Q: What does r²SCAN ΔSCF on r²SCAN+rVV10 geometries give for a surface Cu atom (bonded to H and 9 Cu, and to Ge of the adsorbate; 0.1 Å above the adsorbate-free surface's top heavy atom; one of 2 alike) beside intact adsorbed GeH2 on bare Cu(111) (coverage 1.14 per nm²) (remark: its lab check passed, but had no case like this; at best metastable, as a reacted form is lower)?
A: The Cu 2p3/2 binding energy (referenced to the Fermi level, calibrated to one measured line) is 932.94 eV, the ΔEB(Cu 2p3/2) relative to the substrate line is 0.14 eV, the Cu 2p3/2 initial-state shift vs. the substrate line is 0.23 eV and the final-state (screening) contribution to the Cu 2p3/2 binding energy shift from the substrate line is -0.09 eV.